Compound  Space group  Theory  Remark  Mixing enthalpy with respect to C2221 Lu3TaO7 and C2221 Sc3TaO7 [meV per atom]
LuO7Sc2Ta  C2221  r2SCAN meta-GGA  doubtful: it includes the strain energy of another functional's geometry  -29.80